Calculated properties

At the r2SCAN meta-GGA level, a Ga atom (with a share of the trapped electrons; neighbours O at 1.82, 1.88 and 1.91 Å; nearest metal Zn at 2.57 Å; 1.77 Å from the defect) at an O vacancy (charge 0; the missing O was bonded to 2 Ga and 2 Zn; nearest metals Zn at 1.7 Å, Ga at 1.8 Å, Ga at 1.8 Å, Zn at 2.6 Å and Zn at 3.1 Å) in amorphous gallium zinc oxide with an atomic Ga:Zn ratio of 1:1 (remark: not checked against measurements; a learned potential made the glass; with the core hole its sign may differ) shows an initial-state contribution to the Ga 1s binding energy shift from the average over Ga atoms in the defect-free film of 0.06 eV and a change in the atom's initial-state Ga 1s binding energy on introducing the defect of 0.04 eV.
According to r²SCAN+rVV10, a surface Mo atom (bonded to H, O and 10 Mo, and to Si of the adsorbate; 1.0 Å below the adsorbate-free surface's top heavy atom; one of 2 alike) beside intact adsorbed Si2H6 on Mo(110)-(2×1) with 0.5 ML of O in threefold hollow sites (adsorption density 0.89 nm⁻²) (remark: partly dissociated, with a bond stretched by over 18%) has an interatomic distance between bonded Mo and H atoms of 1.88 Å, an interatomic distance between bonded Mo and O atoms of 2.15 Å, a minimum Mo–Mo bond length of 2.65 Å, a longest Mo–Mo bond of 3.24 Å and a distance from surface Mo to the bonded Si atom of the adsorbate of 2.59 Å.
At the PBE0-D3(BJ) level, the gas-phase reaction La(SiH3)3 → La(SiH3)2 + SiH3 (remark: not checked against measurements) shows a BDE_298 of 219.9 kJ mol⁻¹ and a reaction entropy ΔS$_r$ (298 K, 1 bar) of 130 J/(mol K).
According to transition-state theory on ωB97M-V//r²SCAN+rVV10 with a CCSD(T) cluster correction, the reaction SiCl2(g) + Cl* → SiCl3* (insertion in a surface bond) at a surface Si atom on chlorine-passivated silicon (001) surface with 2×1 periodicity (cell cross-section 2.36 nm² parallel to the surface) (remark: not checked against measurements) has a log10(k/s⁻¹) from the adsorbed state at 800 °C of 8.9.
At the HSE06 hybrid DFT level, interstitial O near the interface of amorphous Al2O3 on amorphous InGa3Zn2O8 (0.9 Å into the amorphous InGa3Zn2O8 from interface 2, bonded to 1 Al + 1 Ga + 1 O at charge +2, bonded to 1 Ga + 1 In + 1 Zn at charge -2) (remark: one site in one model; the defect moves or rebonds away from this site; its depth differs with its charge) shows a total spin magnetisation in charge state -1 of 1 Bohr magnetons, a d(O–Ga), shortest bond of the O atom, q = -1 of 1.887 Å, an intrinsic atomic orbital (IAO) partial charge of O in charge state -1 of -0.88 e and a maximum Hirshfeld spin moment on a single atom (O), charge state -1 of 0.48 Bohr magnetons.
At the HISS level, self-trapped holes (a peroxide at charge +2) in amorphous In-Ga-Zn oxide (In:Ga:Zn = 1:1:2) (on atoms within a few Å of an O site at the top of the valence band, originally bonded to Ga at 1.82 Å, Zn at 1.90 Å, Zn at 2.03 Å, Zn at 2.22 Å, Fermi level at the conduction band minimum, against the perfect film) (remark: a learned potential made the glass; not checked against measurements, and a related check on crystals missed; one site in one model) shows a defect formation energy, q = +2 of 4.58 eV.
According to LDA on r²SCAN+rVV10 geometries, an m-HfO$_2$ (111) slab in vacuum (P21/c, 5 cation layers) (2 N substituted for 3 O, 1× per 49 Å² surface cell on each side) (remark: not checked against measurements) has a surface energy per unit area (mean of both faces, relative to the crystal and free NH3 and H2O at 0 K) of 3.38 J/m², an energy with respect to the bulk monoclinic (P21/c) phase and isolated NH$_3$ and H$_2$O molecules at 0 K of 1026.5 meV per cation, an energy of the substituted film plus released H$_2$O minus that of the bare film plus consumed NH$_3$, per 3 O replaced by 2 N of 5.279 eV and an absolute difference in E$_{vac}$ between the top and bottom surfaces of 0.00 eV.
According to HSE06 on r²SCAN geometries, an O atom (bonded to 2 Ga and 1 Zn; 3.66 Å from the defect) at interstitial H (charge +1; as a hydroxyl; nearest metals Zn at 2.5 Å, Zn at 2.5 Å, In at 2.6 Å, Zn at 2.7 Å and Ga at 3.1 Å) in InGaZnO$_4$ (amorphous) (remark: such values missed their lab check; a learned potential made the glass; includes a lasting rearrangement of the glass) has a ¹⁷O quadrupolar coupling constant C_Q of 5.34 MHz.